At the r2SCAN+rVV10 level, trigonal Ag2GaAlO4 [P-3m1, #164] shows an enthalpy of formation of -1.84 eV atom⁻¹.

According to r2SCAN+rVV10, tetragonal Sr8HgBi5 [I-4, #82] has an enthalpy of formation of -1.03 eV atom⁻¹.

At the r²SCAN level, orthorhombic EuMg2Ag [Cmcm, #63] shows an enthalpy of formation of -0.22 eV atom⁻¹.

According to r²SCAN, rhombohedral Pr4CuS3 [R-3m, #166] has an enthalpy of formation of -1.72 eV atom⁻¹.

According to r²SCAN, hexagonal Zr7Co3 [P6_3mc, #186] has an enthalpy of formation of -0.16 eV atom⁻¹.

At the r2SCAN+rVV10 level, rhombohedral KZn4As2P [R-3m, #166] shows an enthalpy of formation of -0.36 eV atom⁻¹.

At the r²SCAN level, tetragonal CaTa2Ir2 [I4/mmm, #139] shows an enthalpy of formation of -0.61 eV atom⁻¹.

At the HSE level, CrVO4-type indium phosphate (no spin) shows an enthalpy of formation of -2.13 eV atom⁻¹.

At the r2SCAN+rVV10 level, tetragonal La16Pd15ZnSb32 [I-42m, #121] shows an enthalpy of formation of -0.98 eV atom⁻¹.

According to r2SCAN+rVV10, orthorhombic Zn4Te3Se [Pmm2, #25] has an enthalpy of formation of -0.59 eV atom⁻¹.

According to r²SCAN, orthorhombic Tb2Ni2In [Cmmm, #65] has an enthalpy of formation of -0.56 eV atom⁻¹.

At the r²SCAN level, hexagonal Zr5Ga3 [P6_3/mcm, #193] shows an enthalpy of formation of -0.58 eV atom⁻¹.

At the r2SCANh level, tetragonal LuAg8Zn16Ga7S32 [I-42m, #121] shows an enthalpy of formation of -0.88 eV atom⁻¹.

According to r²SCAN, hexagonal SmPdIn [P-62m, #189] has an enthalpy of formation of -0.90 eV atom⁻¹.

At the r²SCAN level, orthorhombic CaPtGa2 [Cmcm, #63] shows an enthalpy of formation of -0.85 eV atom⁻¹.

At the r2SCANh level, LiAg7Ga8O16 [C2/m] shows an enthalpy of formation of -1.49 eV atom⁻¹.

According to HSE, tetragonal NaCuTe [P4/nmm, #129] has an enthalpy of formation of -0.66 eV atom⁻¹.

At the r2SCAN+rVV10 level, tetragonal Sc5SiS4 [I4/m, #87] shows an enthalpy of formation of -1.91 eV atom⁻¹.

According to r²SCAN, SrMgPd [Pnma] has an enthalpy of formation of -0.54 eV atom⁻¹.

According to r2SCAN+U, monoclinic Ni2V4O9 [Cc, #9] has an enthalpy of formation of -2.15 eV atom⁻¹.

At the r²SCAN level, hexagonal OsCu72Si23 [P-6m2, #187] shows an enthalpy of formation of -0.03 eV atom⁻¹.

According to r²SCAN, hexagonal Mg9In [P-6m2, #187] has an enthalpy of formation of -0.01 eV atom⁻¹.

At the HSE level, cubic Y2O3 [Ia-3] shows an enthalpy of formation of -3.72 eV atom⁻¹. In the lab, it shows a formation enthalpy of -3.95 eV/atom (cubic, 298 K).

According to r²SCAN, orthorhombic Ca2Cu2Sn3 [Cmcm, #63] has an enthalpy of formation of -0.42 eV atom⁻¹.

According to HSE, orthorhombic AlTi2O5 [Cmcm, #63] has an enthalpy of formation of -3.14 eV atom⁻¹.

At the r2SCAN0 level, orthorhombic Sr23Hf4VO32 [Cmmm, #65] shows an enthalpy of formation of -3.16 eV atom⁻¹.

According to r²SCAN, rhombohedral ErMo6S8 [R-3, #148] has an enthalpy of formation of -1.06 eV atom⁻¹.

According to r²SCAN, tetragonal Ho3HfRh4 [P4/mmm, #123] has an enthalpy of formation of -0.97 eV atom⁻¹.

At the r²SCAN level, Ag2ZnSiTeS3 [Cm] shows an enthalpy of formation of -0.47 eV atom⁻¹.

At the HSE level, Pb8Ti7VO24 [Pm-3m] shows an enthalpy of formation of -2.28 eV atom⁻¹.

According to r2SCANh, monoclinic Cu2HgSnTeSe3 [Cm, #8] has an enthalpy of formation of -0.33 eV atom⁻¹.

At the r2SCAN+rVV10 level, tetragonal HgCd3Te4 [I-42m, #121] shows an enthalpy of formation of -0.42 eV atom⁻¹.